Mo1 Se2 Te2 W1 in P3m1, bismuth dopant on a tellurium site (next to 3 Mo), on 1 of 8 sublattice sites | LDA | calculated width of the largest electronic gap close to EF 0.288 eV | calculated ε(lowest unoccupied) − ε(highest occupied) 0.000 eV
Al2 In1 O6 Y1 in R3 | PBE | mass per unit volume 5.226 g cm⁻³ | mean NN distance 1.998 Å | length of lattice vector a 5.315 Å | c 13.78 Å | avg. distance from In to its 6 NNs 2.202 Å | avg. distance from Y to its 6 NNs 2.289 Å
Ga2 In2 S1 Se3 in P3m1, lead dopant on a gallium site (next to 1 In and 3 Se), 1 in every 8, with +1% equibiaxial strain parallel to (0001) in the ordered crystal's frame | PBE+D3(BJ) | substitutional energy 1.34 eV
Ge1 N4 Si2 in Pm, neutral fluorine interstitial defect, simulation box of 28 atoms | PBEsol | largest displacement of a host atom 0.397 Å
SnSiO4 in Cmmm, neutral Sn vacancy, under -1.5% of biaxial strain in the (010) plane ({110} on the underlying tetragonal axes), 24-atom cell, from the pure elements | PET-OMat-S (machine-learned potential) | defect formation energy 8.16 eV
copper sulphate in Cmcm | PBEsol | maximum atom-resolved spin moment 0.650 μB; vs experimental value: CuSO4 (Pnma): ordered moment 0.83 μB (for Cu, 4.2 K)
ordered InSe0.5S0.5 in Cm, two-dimensional crystal, 1-layer slab | HSE06@PBE | calculated direct band gap 2.816 eV
ThCr2Si2-type BaPd2As2 in I4/mmm | PBEsol | density of states N(E) averaged over approximately EF ± 0.4 eV 0.474 states/eV per atom
ordered Hf0.5Ti0.5N in Pmmn | WC | density of states N(E) averaged over approximately EF ± 0.2 eV 0.370 states/eV per atom
Co1 Fe3 Ni1 Pd1 in Amm2 | LDA | density of states N(E) averaged over approximately EF ± 0.4 eV 0.989 states/eV per atom | spin polarisation of the electronic states near the Fermi level -50.42 % | maximum atom-resolved spin moment 2.767 μB
Mo1 S1 Se3 W1 in P3m1 | PBE+D3(BJ) | mass per unit volume 7.934 g cm⁻³ | mean NN distance 2.491 Å | length of lattice vector a 3.247 Å | c 12.58 Å | avg. distance from Se to its 3 NNs 2.530 Å | avg. distance from S to its 3 NNs 2.412 Å
Ga2Al3As3Sb2 in R3m, (11-20) surface, 6.2 Å film | PBEsol (remark: doubtful: the gap is so narrow that the bands may be crossed or inverted) | calculated direct band gap 0.126 eV
Ge3 Ni1 Pt5 Si1 in Amm2 | LDA | density of states N(E) averaged over approximately EF ± 0.4 eV 0.400 states/eV per atom
lead difluoride in Fm-3m, (1 1 1)-oriented surface, slab thickness = 6.8 Å | r2SCAN | ionization potential (IP) 6.69 eV
InGaPAs in P3m1, (11-20) surface, 8.3 Å film | PBE | mean NN distance 2.437 Å | separation of the film's two opposite outermost atomic planes 6.691 Å | shortest interatomic distance 2.325 Å
Al1 In1 N3 Sc1 in P3m1, (11-20)-oriented surface, slab thickness = 6.3 Å | PBE | surface energy per unit area 1.78 J m-2